First-principles data

PBE0-D3(BJ)/SMD//B3LYP-D4 run on aqueous cleavage of the Si-Si bond of Si(SiH3)(PH2)(OH)-SiH3 (a cluster model of silicon with phosphorus) by OH⁻, 3 further explicit waters, etchant at 1 mol/L, associative path (remark: this method missed its lab check) finished: ΔG‡(25 °C, largest rise from reactants or any earlier minimum) = 65.5 kJ/mol, log10 k (Eyring, per bond, k in s⁻¹, 25 °C, 1 M etchant) = 1.3